Simulation summary

the Hf-Ta-Ga compound HfTaGa (Fmmm, orthorhombic) was studied in r²SCAN+SOC, where its volume equals 17.9 Å³/atom.
the Ca-Au-Cu compound Ca$_{2}$AuCu (Amm2, orthorhombic) was studied in PBEsol, where its density of states within about 0.2 eV of the Fermi level equals 0.537 states/eV per atom, its mean Fermi velocity equals 5.154 10⁵ m/s, its shear modulus (Hill average) equals 21.37 GPa, its Young's modulus (Hill average) equals 55.72 GPa, its Drude plasma energy (mean over directions) equals 4.648 eV and its resistivity times mean free path, ρλ (mean over directions) equals 14.33 10⁻¹⁶ Ω m².
Within r2SCAN, SnSi3O8 (Pmmm) is found to have a hole mass (harmonic mean over directions) of 1.398 m_e.
Within HISS, cobalt monoboride (Cmcm, orthorhombic) (remark: without LO-TO splitting) is found to have a highest zone-center phonon of 753 cm-1.
ScZrN2 (P4/mmm) (-1.5% uniaxial strain along [110], other dimensions held) was studied in HSE06, where its density of states within about 0.2 eV of the Fermi level equals 0.181 states/eV per atom, its mean Fermi velocity equals 10.61 10⁵ m/s, its energy relative to the unstrained cell equals 4.367 meV/atom and its uniaxial stress, positive in tension equals -8.534 GPa.
Within r²SCAN+SOC, Cs2PtF4Cl2 (I4/mmm) (+2% uniaxial strain along [001]) is found to have a calculated band gap of 2.18 eV.
D03 Fe3Ga (Fm-3m) was studied in HSE06 (remark: without LO-TO splitting), where its highest zone-center phonon equals 259 cm-1.
Within MACE-MPA-0 (machine-learned potential), La6LuScO2 (Fm-3m) (remark: without LO-TO splitting) is found to have a highest zone-center phonon of 270 cm-1.
Sr2CuZnN (P4/mmm) was studied in vdW-DF3-opt2, where its density of states within about 0.2 eV of the Fermi level equals 0.715 states/eV per atom.
Within r2SCAN, the W-Mo-Al compound WMo$_{2}$Al (Ama2, orthorhombic) is found to have a resistivity at 300 K of 24.1 μΩ cm.
Within PET-OMat-S (machine-learned potential), the Na-Ba-Bi compound NaBaBi (P4/nmm, tetragonal) is found to have an elastic constant C44 of 14.09 GPa, a Poisson's ratio (Hill average) of 0.237, a longitudinal speed of sound in a polycrystal of 2.786 km/s, a transverse speed of sound in a polycrystal of 1.635 km/s and an elastic Debye temperature of 160.2 K.
Within HISS, the magnesium scandium carbide Mg$_{2}$Sc$_{6}$C (Fm$\bar{3}$m, cubic) is found to have a volume of 21.9 Å³/atom.
the cadmium mercury zinc selenide CdHg$_{2}$Zn$_{2}$Se$_{5}$ (I$\bar{4}$m2, tetragonal) (+1% equibiaxial strain in (001)) was studied in HSE06, where its calculated band gap equals 0.96 eV.
Within HSE06+D3(BJ), C$_{5}$H$_{3}$ClN$_{2}$O$_{2}$ (P1, triclinic) (at 2 GPa) is found to have a calculated smallest direct gap of 3.824 eV.
Within WC, the calcium cadmium oxide CaCdO$_{2}$ (P3$_{1}$21, trigonal) is found to have a volume of 16.1 Å³/atom.
LaIrGaN (P4/nmm) was studied in LDA, where its density of states within about 0.2 eV of the Fermi level equals 0.368 states/eV per atom.